DFT results

| Crystal | Space group | Case | Theory | Remark | Result |
|---|---|---|---|---|---|
| cubic boron nitride | - | Hᵢ-C_B, charge +1, spin 1/2, about C3v symmetry, nucleus: C with 1 H at 1.27 Å and 3 N at 1.44 Å, part of the defect and with the most spin | r²SCAN on HSE06 geometries | - | net spin on the atom (in its Voronoi cell) 0.462 electrons |
| hexagonal lanthana | - | N_O-Ge_La, charge +3, spin 1/2, on the O site with 4 La at a mean 2.39 Å, about C1 symmetry, nucleus: La with 7 O at 2.32 to 2.85 Å and 1 N at 2.86 Å, 2.86 Å from the atom with the most spin | r²SCAN on HSE06 geometries | - | net spin on the atom (in its Voronoi cell) 0.004 electrons |
| monoclinic HfO2 | P21/c | Si on Hf's site next to Ti on Hf's site, charge +1, spin 1/2, about C1 symmetry, nucleus: Si with 5 O at 1.70 to 1.88 Å, part of the defect, 1.77 Å from the atom with the most spin | PBEsol on HSE06 geometries | a lower, rearranged state exists | net spin on the atom (in its Voronoi cell) -0.005 electrons |
| rutile tin dioxide | - | Ca_Sn, charge -1, spin 1/2, about Cs symmetry, nucleus: Sn with 6 O at 2.06 to 2.08 Å, 3.58 Å from the atom with the most spin | r²SCAN on HSE06 geometries | - | net spin on the atom (in its Voronoi cell) -0.001 electrons |
| cubic gallium arsenide | - | Ir_Ga, charge 0, spin 1, about Cs symmetry, nucleus: Ga with 4 As at 2.45 to 2.49 Å, 3.99 Å from the atom with the most spin, mean of 2 alike | DD-PBE0 on HSE06 geometries | the ground state is unsure | net spin on the atom (in its Voronoi cell) 0.017 electrons |
| theta-aluminum oxide | - | Mg_Al-Hf_Al, charge +1, spin 1/2, on the Al site with 6 O at a mean 1.93 Å and the Al site with 6 O at a mean 1.93 Å, about C1 symmetry, nucleus: Hf with 6 O at 1.96 to 2.16 Å, part of the defect, 4.69 Å from the atom with the most spin | PBEsol on HSE06 geometries | HSE06, which gave the structure, may spread the hole too far | net spin on the atom (in its Voronoi cell) 0.000 electrons |
| bixbyite indium(III) oxide | Ia3̄ | Rh_In, charge +1, spin 1/2, on the In site with 6 O at a mean 2.18 Å, about Ci symmetry, nucleus: In with 6 O at 2.11 to 2.29 Å, 3.34 Å from the atom with the most spin, mean of 2 alike | PBEsol on HSE06 geometries | - | net spin on the atom (in its Voronoi cell) 0.011 electrons |
| monoclinic gallium(III) oxide | - | Ti_Ga-C_O, charge 0, spin 1/2, on the Ga site with 6 O at a mean 2.00 Å and the O site with 3 Ga at a mean 1.87 Å, about Cs symmetry, nucleus: C with 2 Ga at 1.89 Å and 1 Ti at 1.91 Å, part of the defect and with the most spin | r²SCAN on HSE06 geometries | this charge is never the stable one | net spin on the atom (in its Voronoi cell) 0.695 electrons |
| silicon-I | - | Se_Si-As_Si, charge 0, spin 1/2, about C3v symmetry, nucleus: Si with 4 Si at 2.35 to 2.36 Å, 3.86 Å from the atom with the most spin, mean of 3 alike | r²SCAN on HSE06 geometries | probably depends on the cell's size | net spin on the atom (in its Voronoi cell) 0.010 electrons |
| α-quartz GeO2 | P3121 | N on O's site next to Y on Ge's site, charge 0, spin 1, about C1 symmetry, nucleus: Y with 5 O at 2.04 to 2.84 Å and 1 N at 2.56 Å, part of the defect, 2.56 Å from the atom with the most spin | PBEsol on HSE06 geometries | - | net spin on the atom (in its Voronoi cell) -0.005 electrons |
| HZO | Pc | Ga_Hf-F_O, polar orthorhombic phase, Hf and Zr in alternate (001) planes, charge +1, spin 1/2, on the O site with 2 Hf and 1 Zr at a mean 2.11 Å, about C1 symmetry, nucleus: F with 1 Hf at 2.08 Å and 1 Zr at 2.21 Å, part of the defect, 2.66 Å from the atom with the most spin | PBEsol on HSE06 geometries | a lower, rearranged state exists | net spin on the atom (in its Voronoi cell) 0.004 electrons |
| 4H-silicon carbide | - | Cd_Si, 4H polytype, charge 0, spin 1, on the hexagonal site of Si, about Cs symmetry, nucleus: C with 4 Si at 1.88 to 1.89 Å, 2.89 Å from the atom with the most spin | r²SCAN on HSE06 geometries | - | net spin on the atom (in its Voronoi cell) 0.049 electrons |
| zirconium silicate | I4₁/amd | V_Zr-P_Si, charge 0, spin 1/2, about C1 symmetry, nucleus: P with 4 O at 1.50 to 1.57 Å, part of the defect, 3.28 Å from the atom with the most spin | PBEsol on HSE06 geometries | this charge is never the stable one | net spin on the atom (in its Voronoi cell) -0.001 electrons |
| diamond-cubic germanium | - | V_Ge-Ga_Ge, at the measured lattice, charge -2, spin 1/2, about Cs symmetry, nucleus: Ga with 3 Ge at 2.43 Å, part of the defect, 3.73 Å from the atom with the most spin | hybrid DFT (HSE06) | probably depends on the cell's size; sensitive to the k-mesh | net spin on the atom (in its Voronoi cell) -0.001 electrons; net s spin on the atom (in its PAW sphere) -0.001 electrons; net d spin on the atom (in its PAW sphere) 0.002 electrons |
| hafnon (hafnium silicate) | - | Y_Hf-La_Hf, charge 0, spin 1, about C1 symmetry, nucleus: Si with 4 O at 1.60 to 1.62 Å, 6.25 Å from the atom with the most spin | DD-PBE0 on HSE06 geometries | the defect's images may have set the spin's place | net spin on the atom (in its Voronoi cell) -0.020 electrons |
| monoclinic ZrO2 | P21/c | Rh on Zr's site, charge -2, spin 1/2, about C1 symmetry, nucleus: Rh with 5 O at 2.02 to 2.19 Å, part of the defect and with the most spin | PBEsol on HSE06 geometries | this charge is never the stable one | net spin on the atom (in its Voronoi cell) 0.743 electrons |